DFT results

BaMg2Sb2 (P-3m1), at 1.5 GPa by PBEsol (remark: without LO-TO splitting) → highest Γ-point phonon frequency 245 1/cm
Al2AsSb (P-4m2), -1% biaxial strain in the (001) plane by PET-OMat-S (machine-learned potential) → atomic volume 26.5 A^3/atom